DFT results

| Formula | Symmetry | Functional | Result |
|---|---|---|---|
| Ag2PSe4 | Cmcm | r2SCAN meta-GGA | Ag-projected mean phonon frequency 71 cm-1; P-projected mean phonon frequency 335 cm-1; Se-projected mean phonon frequency 122 cm-1 |
| trigonal Fe$_{2}$Co$_{3}$Ge | P$\bar{3}$m1 | r2SCAN meta-GGA | Fe-projected mean phonon frequency 230 cm-1; Co-projected mean phonon frequency 219 cm-1; Ge-projected mean phonon frequency 189 cm-1 |
| monoclinic Li$_{2}$MoO$_{3}$(TeO$_{3}$) | P2$_{1}$/c | r2SCAN meta-GGA | Li-projected mean phonon frequency 348 cm-1; Mo-projected mean phonon frequency 279 cm-1; Te-projected mean phonon frequency 181 cm-1; O-projected mean phonon frequency 438 cm-1 |
| Rh3Te2 | Cmcm | r2SCAN meta-GGA | Rh-projected mean phonon frequency 130 cm-1; Te-projected mean phonon frequency 136 cm-1 |
| hexagonal La(SH)$_{3}$ | P6$_{3}$/m | r2SCAN meta-GGA | La-projected mean phonon frequency 108 cm-1; H-projected mean phonon frequency 1155 cm-1; S-projected mean phonon frequency 200 cm-1 |
| cubic Ca$_{4}$Ag$_{3}$F$_{12}$ | Im$\bar{3}$ | r2SCAN meta-GGA | Ag-projected mean phonon frequency 95 cm-1; Ca-projected mean phonon frequency 231 cm-1; F-projected mean phonon frequency 225 cm-1 |
| SrP3 | C2/m | r2SCAN meta-GGA | ⟨ω$_{ph}$⟩ 234 cm-1; Debye temperature from the first moment of the phonon density of states 449 K; largest gap in the phonon spectrum 42 cm-1; ZPVE 43.5 meV per atom; constant-volume specific heat capacity at 298 K 0.486 J g⁻¹ K⁻¹ |
| rhombohedral SrBi$_{2}$O$_{3}$(TeO$_{3}$) | R3 | r2SCAN meta-GGA | Sr-projected mean phonon frequency 135 cm-1; Bi-projected mean phonon frequency 105 cm-1; Te-projected mean phonon frequency 176 cm-1; O-projected mean phonon frequency 341 cm-1 |
| Mg2MnHfO6 | R3 | r2SCAN+U | Mg-projected mean phonon frequency 330 cm-1; Mn-projected mean phonon frequency 342 cm-1; Hf-projected mean phonon frequency 159 cm-1; O-projected mean phonon frequency 457 cm-1 |
| cubic Ca$_{2}$NF | Fd$\bar{3}$m | r2SCAN meta-GGA | Ca-projected mean phonon frequency 224 cm-1; N-projected mean phonon frequency 407 cm-1; F-projected mean phonon frequency 180 cm-1 |
| triclinic MgW$_{4}$O$_{12}$ | P1 | r2SCAN+U | Mg-projected mean phonon frequency 254 cm-1; W-projected mean phonon frequency 193 cm-1; O-projected mean phonon frequency 457 cm-1 |
| hexagonal SrCo$_{6}$O$_{11}$ | P6$_{3}$/mmc | r2SCAN+U | Sr-projected mean phonon frequency 129 cm-1; Co-projected mean phonon frequency 327 cm-1; O-projected mean phonon frequency 507 cm-1 |